1. triclinic magnesium pyroborate: HSE06 theoretical band gap 7.2 eV
2. MgBeH4 (space group Pnma, no. 62): HSE06 theoretical band gap 6.0 eV
3. AuRhO2 (space group R-3m): HSE06 theoretical band gap 1.7 eV
4. LaMnF6 (space group Cmcm): r²SCAN+U theoretical band gap 2.3 eV
5. CuBi3 (space group Cmce, no. 64): r²SCAN+rVV10 theoretical band gap 0.0 eV
6. Cu15O12(AsO4)2 (space group P-1, no. 2): HSE06 theoretical band gap 2.0 eV
7. PNTe (space group P-62m, no. 189): r²SCAN+rVV10 theoretical band gap 0.1 eV
8. magnesium metaborate (space group Pccn, no. 56): HSE06 theoretical band gap 7.7 eV
9. Rb2HgP (space group R-3m): r²SCAN+rVV10 theoretical band gap 1.6 eV
10. bismuth phosphate (space group P213, no. 198): r2SCAN theoretical band gap 5.1 eV; vs measured: BiPO4 (phase not stated): band gap = 3.7 eV
11. Cu4SnO4 (space group P1, no. 1): r²SCAN+rVV10 theoretical band gap 0.0 eV
12. Mg5Ni2RuO8 (space group I4/mmm, no. 139): r2SCAN theoretical band gap 0.7 eV